P at the (21-31) twin boundary in hcp Ru, interstitial, 1.07 solute atoms per nm² | r2SCAN | shortest P-Ru distance 2.20 Å | Bader charge of the P solute -0.15 e | expansion normal to the boundary, relative to the clean one 0.09 Å
substitutional P on Al sites at the Σ3 (111)[1-10] STGB in CsCl-structured RuAl, solute coverage 1.62 atoms/nm² | r2SCAN | shortest P-Ru distance 2.32 Å | Bader charge of the P solute -0.28 e | expansion normal to the boundary, relative to the clean one 0.00 Å